DFT results

Calculations on niobium aluminum antimonide (Nb₆AlSb) (space group Pm3̄) with PET-MAD-S 1.6 (machine-learned potential) yield a volume of 18.1 Å³/atom.
With DFT-PBE, we obtain for calcium iron germanide (Ca₃Fe₄Ge₄) (space group I4̄2m) a net magnetic moment of 0.00 μB/atom.